Computed values

* orthorhombic Cs2Ni3S4 in Fmmm: GGA-PBE formation energy -0.8 eV per atom
* FeV2Se4 in I41md: r2SCAN meta-GGA density 5.34 g/cm³, energy above competing phases 49 meV/atom, cohesive energy 4.23 eV/atom
* cubic SCl5F in P-43m: r2SCAN+D4 net magnetic moment 0.0 μB per atom
* cubic Cs2RbYF6 in Fm-3m: r2SCAN meta-GGA shear modulus 12 GPa, Young's modulus 32 GPa
* trigonal K2GeF6 in P-3m1: r2SCAN meta-GGA density 3.50 g/cm³, energy above competing phases -67 meV/atom, cohesive energy 4.21 eV/atom [experiment: density = 3.32 g/cm³]
* monoclinic La2Fe2Co12Zn3 in Cm: r2SCAN meta-GGA formation energy 0.0 eV per atom
* CsFeRuAs2 in P4/nmm: r2SCAN meta-GGA formation energy -0.4 eV per atom
* MoGaGe in P3212: r2SCAN meta-GGA theoretical band gap 0.0 eV
* NaLiSi3O7 in C2221: r2SCAN meta-GGA density 2.51 g/cm³, energy above competing phases 40 meV/atom, cohesive energy 5.85 eV/atom
* monoclinic Ba2(CO3)(TeO3) in Pm: r2SCAN meta-GGA volume 17 Å³ per atom
* rhombohedral SrPtZn2 in R-3m: r2SCAN meta-GGA bulk modulus 65 GPa
* chalcopyrite ZnSiP2: r2SCAN meta-GGA density 3.41 g/cm³, energy above competing phases -156 meV/atom, cohesive energy 3.63 eV/atom [experiment: density = 3.39 g/cm³ (X-ray)]